Calculated properties

Formula; Symmetry; System; Functional; Remark; Result
monoclinic W7MoN8; P2, #3; neutral W vacancy (site 4 of 4), supercell size: 32 atoms; HSE06; -; electronic density of states near the Fermi level (within about 0.4 eV) 0.369 states/eV per atom
monoclinic ZnCdSb2Te4Cl2; C2/m, #12; -; PBEsol; -; atomic volume 29.0 Å3/atom
CrFeSi; F-43m; (110) surface, 16.8 Å film; TM; -; workfunction 4.70 eV
tetragonal PdRh3Ni4As2P2; I4mm, #107; -; r²SCAN; -; "longitudinal sound velocity vl (polycrystalline) 5.611 km/s; isotropic aggregate VS 2.679 km/s; ΘD (elastic) 384.7 K"
K2HgCl4; C2/m; (010) surface, 4.2 Å film; WC; -; valence band maximum below the vacuum level 6.90 eV
tetragonal Hf2Nb2Zn; I4/mmm, #139; (110) surface plane, 9.4 Å thin film; optPBE-vdW; -; surface energy per unit area 1.91 J/m^2
trigonal ULa2O6; P-3m1, #164; -; PBEsol; -; atomic volume 14.2 Å3/atom
TiPtO4; I41md; (110) surface, 13.8 Å film; r²SCAN; -; surface energy per unit area 1.60 J/m^2
hexagonal BaPdAs; P-6m2, #187; (11-20) surface plane, 10.8 Å thin film; HSE06; doubtful: it includes the strain energy of another functional's geometry; surface energy per unit area 0.83 J/m^2
orthorhombic Ta2W5Mo; Pbam, #55; neutral W vacancy (site 2 of 3), supercell size: 32 atoms; r2SCAN+SOC; -; electronic density of states near the Fermi level (within about 0.4 eV) 0.510 states/eV per atom
tetragonal Ta2NiPtSi2; P-4m2, #115; -; HSE06; -; electronic density of states near the Fermi level (within about 0.4 eV) 0.577 states/eV per atom
orthorhombic ZrTa7Co2Ni2; Cmm2, #35; -; PBEsol; -; formation enthalpy -0.25 eV per atom